Simulation summary

Li4MnFe3O8 (space group C2/m) by r2SCAN+U -> total magnetic moment per atom 0.00 μ_B/atom
Ca(HSO4)2·H2O (space group C2/c) by r2SCAN+rVV10 -> total magnetic moment per atom 0.00 μ_B/atom
LiAl5P4Te2 (space group Pmc2_1, #26) by r2SCAN meta-GGA -> total magnetic moment per atom 0.00 μ_B/atom
BaHgBiF (space group P4/nmm) by r2SCAN meta-GGA -> total magnetic moment per atom 0.00 μ_B/atom
NaCrO(SO4) (space group C2/c, #15) by r2SCAN+U -> total magnetic moment per atom 0.00 μ_B/atom
Ti2NiB2 (space group Immm, #71) by r2SCAN meta-GGA -> total magnetic moment per atom 0.00 μ_B/atom
Li5Mn3P4 (space group I-42m) by r2SCAN meta-GGA (remark: the magnetic order is undecided) -> total magnetic moment per atom 0.33 μ_B/atom
Hf6SnBAs (space group P-6, #174) by r2SCAN meta-GGA -> total magnetic moment per atom 0.00 μ_B/atom